Computed values

rev-vdW-DF2 gives a bilayer of BiTeI (Te-Bi-I from the bottom) on BiTeI (I-Bi-Te from the bottom) sliding from AcB CaB to AcB AbC stacking (sites lettered from the bottom, anions in capitals) (remark: the same calculation in r2SCAN+rVV10 missed its lab check; sensitive to the choice of valence shells) a width of a shear domain wall in the Frenkel–Kontorova model of 2.34 nm.

PBEsol ΔSCF on r2SCAN+rVV10 geometries predicts that a C atom (in a molecule with no bond to the surface; bonded to 3 H and N) of intact adsorbed HNEtMe on non-crystalline SiO2 carrying 4.1 OH per nm² of surface (adsorbate coverage of 0.69 per nm²) (remark: not checked against measurements; one small patch, and a learned potential made the glass; the surface is metastable, as it has a lower form; at best metastable, as a reacted form is lower) has a core-level C 1s binding-energy shift (relative to C bonded to 3 H and N in gaseous HNEtMe) of 0.04 eV.

r2SCAN with HSE06 band edges gives a Pt-for-Ti substitution (Pt_Ti) in ordered PbZr0.5Ti0.5O3 [R3m, #160] (μ_i = μ_i(pure element) for every species) (remark: not checked against measurements) a formation energy with the Fermi level at midgap of 8.39 eV and a favored charge state for the Fermi level at the gap center of 0.00 e.

DD-PBE0 on HSE06 geometries predicts that Co on La's site in hexagonal La2O3 [P-3m1] (charge +2, spin 3, about Cs symmetry, nucleus: La with 7 O at 2.32 to 2.69 Å, 5.98 Å from the atom with the most spin) (remark: a lower, rearranged state exists) has a N↑ − N↓ in the atom's Voronoi cell of 0.013 electrons.

DD-PBE0 predicts that a V_O filled by one H in amorphous Ga-Sn-O, Ga:Sn = 1:1 (remark: a learned potential made the glass; not checked against measurements) has a standard deviation over vacancy sites of the energy change per H on trapping H from H2 gas, charge 0 for the empty and +1 for the filled vacancy, Fermi level at the conduction band minimum (CBM) of 0.56 eV and a standard deviation over vacancy sites of the energy change per H on trapping H from H2 gas, charge +2 for the empty and +1 for the filled vacancy, Fermi level at the conduction band minimum (CBM) of 0.66 eV.

HSE06 gives the Mg-H pair (Mg_Ga–H_i) in GaAs (lowest-energy configuration for each charge state) (remark: the pair may not be bound) a thermodynamic transition level ε(0/-2) relative to the valence band maximum at a hydrostatic volumetric strain of -1.5% of 1.287 eV and a (0/-2) charge transition level above the VBM at -1% strain under uniaxial stress along [110], most favorable defect orientation of 1.241 eV.

r²SCAN gives a Ga atom (bonded to 5 O; to 4 O without the defect; 3.86 Å from the defect) at an O vacancy holding one H (charge -1; as H on metal; the missing O was bonded to 3 Ga; nearest metals Ga at 1.5 Å, Ga at 2.1 Å, Ga at 2.4 Å, Ga at 3.7 Å and Ga at 3.8 Å) in amorphous multicomponent oxide with In, Ga and Zn cations in a mole ratio of 1:4:1 (remark: such values missed their lab check; a learned potential made the glass; metals trap two of the electrons, and in HSE06 such forms are almost never as stable as charge +1; the sign means little, as η is near 1) a NQCC C_Q for Ga-71 of -16.9 MHz and a η (EFG) of 0.92.

PBEsol gives C migration along the hcp Ru (11-24)[1-100] symmetric tilt GB (remark: the same calculation in r2SCAN missed its lab check) a Q ∥ [1-100] (incl. any defect formation) of 1.82 eV, a Q ∥ [22-4-3] (incl. any defect formation) of 1.47 eV, a minimum activation energy over directions, referenced to bulk diffusion of -0.11 eV and a segregation-corrected activation energy difference, Q_gb + E_seg − Q_bulk (easiest direction) of -1.59 eV.